Simulation summary

At the HSE06 ΔSCF on r2SCAN+rVV10 geometries level, a C atom (in C2H7NSSb; bonded to 3 H and N; one of 2 alike) of the adsorbed product of the step O-Sb(NMe2)2* + H2S → O-Sb(NMe2)(SH)* + HNMe2 (earlier: Sb(NMe2)3 binds at O-H and loses NMe2 as HNMe2) on α-cristobalite SiO2(101) with 4.9 single silanols per nm² (coverage 0.61 per nm²) (remark: its lab check passed, but had no case like this; the product may have lower forms; less sure, as electrons probably drifted into a level that the hole pulls down) shows a C 1s core ionization energy (relative to the vacuum level of the surface with no adsorbate, calibrated using one experimental peak) of 291.45 eV.